Formula; Symmetry; Theory; Result
Cs3Hg2F9; P-3m1; r2SCAN; "electron effective mass in the ab plane 1.5 m_0; m_e* along c 19 m_0"
Ca3Ag3AsP2; P-62m; r2SCAN; enthalpy of formation -0.9 eV/atom
Na3CrH6; R-3; r2SCAN; "hole effective mass m_h* in the (001) plane 32 m_0; m_h* (∥ c) 45 m_0"
Sc3CuZn3; Imm2; r2SCAN; density of states at the Fermi level 0.69 per eV per atom
RbBi3O4I2; Amm2; r2SCAN shifted to the HSE06 gap + SOC; "theoretical blueshift of the absorption onset from the bandgap 0.23 eV; photon energy hν at the 10 per micron onset of direct absorption 2.81 eV; optical absorption coefficient for vertical transitions at a wavelength of 589 nm 0.00 per μm; ideal solar conversion efficiency of a 0.5 micron thick PV cell without phonon-assisted absorption 15.1 %"
Zr4C2BiSb; P-6m2; r2SCAN; "Im ε_inter at ħω = 0.5 eV 45; Im ε_inter at ħω = 0.75 eV 35; Im ε_inter at ħω = 1 eV 28; Im ε_inter at ħω = 1.25 eV 24; Im ε_inter at ħω = 1.5 eV 23; Im ε_inter at ħω = 2 eV 15"
La6ZnGa; I4/mmm; r2SCAN; "number of electrons in occupied 4s states per Ga atom 1.2; Ga 4s-band center vs. E_F (occupied states) -5.97 eV; number of electrons in occupied 4p states per Ga atom 2.1; Ga 4p-band center vs. E_F (occupied states) -1.45 eV"
VCrFeAl; F-43m; r2SCAN; "unscreened Drude ħω_p 2.69 eV; energy of the lowest-lying plasmon 17.26 eV; solar-weighted absorptance of an optically thick sample 46 %; T_lum (film thickness 10 nm) 15 %; interband ε_2 averaged over 800–2500 nm 23"